First-principles data

Formula & Case & Method & Remark & Segregation energy from a substitutional site in bulk Ru (negative if bound) [eV] \\
\hline
In segregated at the Σ7 (21-30)[0001] symmetric tilt grain boundary in hcp Ru & substituting for Ru 1.1 Å from the boundary plane, one solute atom per 0.61 nm² & r²SCAN & this method missed its lab check & -0.93 \\